Calculated properties

When the neutral N vacancy (VN) in tetragonal CNO₂Y₄ [I4/mmm, no. 139] (calculated in a cell of 32 atoms) is calculated with MS0, the density of states within about 0.4 eV of the Fermi energy is 0.214 states/eV per atom.
We ran HSE on a S-on-O substitution (SO) (next to 2 Ti) in trigonal NbO₉Sr₃Ti₂ [P3̄m1, no. 164] (sublattice concentration 1/27) and found that its energy of substitution is 3.82 eV.
When neutral O in an interstitial position (Oᵢ) in trigonal Ag₇Au₃Sn [P3m1, no. 156] (33-atom simulation cell, with respect to the elemental phases) is calculated with WC (remark: doubtful: it includes the strain energy of another functional's geometry), the E_form is -0.88 eV.
We ran HSE on a (110)-oriented surface of monoclinic Au₃Sn₂Sr [C2/m, no. 12] (film thickness 9.2 Å) and found that its density of states within about 0.2 eV of the Fermi energy is 0.270 states/eV per atom.
When the (010) surface of Co2Pt2NiAl [C2/m] (7.4 Å film) is calculated with r²SCAN+rVV10, the magnetization M is 0.81 μB per atom.
We ran r²SCAN on the (110) surface of MgHfCuZn [F-43m] (6.7 Å film) and found that its surface energy is 1.62 J m-2.
When the (010) surface of AuCu4 [Immm] (3.5 Å film) is calculated with r²SCAN, the ⟨dNN⟩ is 2.438 Å, the film thickness t from the outermost nuclear positions is 2.753 Å and the smallest interatomic separation is 2.394 Å.
We ran r²SCAN on monoclinic CaCl₆Mn [C2, no. 5] and found that its magnetization M is 0.38 μB per atom.
When monoclinic Al₆Co₂Ni₃Pt [P2/m, no. 10] is calculated with PET-OMat-S (machine-learned potential), the volume is 12.4 Å^3/atom.
When orthorhombic CuHfPd₂ [Pmmn, no. 59] is calculated with PET-OMAD-S (machine-learned potential), the volume is 15.0 Å^3/atom.
When orthorhombic Mo₂Se₈TaW [Pmm2, no. 25] is calculated with r²SCAN+D3(BJ), the average bond length from Mo to its 6 closest atoms is 2.538 Å.
When Au substituting for Pd (next to 3 Ge and 9 Pd) in Pd25Ge9 [P-3] (1 in 25) is calculated with vdW-DF-cx, the density of states within about 0.4 eV of the Fermi energy is 0.426 states/eV per atom.
When a (101̄0)-oriented surface of hexagonal Ta₂Zr [P6₃/mmc, no. 194] (film thickness 4.8 Å) is calculated with HISS, the work function is 3.95 eV.
We ran r²SCAN+D3(BJ) on the (11-20) surface of YAlCO [P63mc] (6.9 Å film) and found that its conduction band minimum below the vacuum level is 1.67 eV.
When a neutral O interstitial in Ga6As5Sb [P3m1] (36-atom cell, from the pure elements) is calculated with r²SCAN+D4 (remark: doubtful: it includes the strain energy of another functional's geometry), the E_form is -1.38 eV.
We ran PBEsol+DMFT on tetragonal FeGa₂Se₄ [I4̄2m, no. 121] and found that its calculated E_gap is 0.47 eV.
We ran r²SCAN on a (101̄0)-oriented surface of hexagonal Mg₂Si [P6̄2m, no. 189] (film thickness 6.1 Å) and found that its surface energy is 0.99 J m-2.
When a Ti-on-Hf substitution (Ti_Hf) in orthorhombic Hf₂Rh₅V [Pbam, no. 55] (sublattice concentration 1/8) is calculated with r²SCAN, the cell parameter a is 5.482 Å, the unit-cell parameter b is 10.68 Å, the cell length c is 4.124 Å, the mean dopant–neighbour distance over the 12 closest atoms is 2.769 Å and the relative variation of the volume per atom is -0.912 %.
We ran GGA-PBEsol on a (010)-oriented surface of monoclinic Cu₂S₅Sr₂U [C2/m, no. 12] (film thickness 5.9 Å) and found that its surface energy is 0.94 J m-2.
We ran DFT-LDA on the (11-20) surface of Y4SnC2Bi [P-6m2] (9.0 Å film) and found that its work function is 3.08 eV.
We ran r²SCAN on orthorhombic CoMn₄Ni₃ [Fmm2, no. 42] (remark: not the ground state; doubtful) and found that its aggregate shear-wave velocity VS is 3.678 km/s and its elastic Debye temperature θD is 563.4 K.
When Co4GaSe8 [F-43m] is calculated with HSE, the calculated E_gap is 0.00 eV.
When a (101̄0)-oriented surface of rhombohedral HfS₂Sn [R3̄m, no. 166] (film thickness 10.0 Å) is calculated with GGA-PBEsol (remark: doubtful), the density of states within about 0.2 eV of the Fermi energy is 0.373 states/eV per atom.
We ran r²SCAN+SOC on monoclinic MoRu₆ [C2/m, no. 12] and found that its density of states within about 0.2 eV of the Fermi energy is 1.033 states/eV per atom.